PBEsol+DMFT run on Hf2FeIr3 (Cmmm, orthorhombic), +0.75% axial strain in the [001] direction finished: calculated Eg = 0.0 eV
vdW-DF3-opt1 run on ZrMoSi (Pnma, orthorhombic), -0.75% isotropic strain within the (001) plane finished: calculated Eg = 0.0 eV